According to HSE06, an O atom (bonded to 3 Hf at 2.02 to 2.07 Å; 3.2 Å from the defect's centre; 3.6 Å into the amorphous HfO2 from the interface) at a Si dangling bond (backed by two Si and one O) with added NH2 (charge 0; 0.4 Å into the amorphous HfO2 from the interface) in a stack of HfO2 on Si(001) (remark: one small model of the interface) has a ground-state O partial charge from intrinsic atomic orbitals of -0.73 e.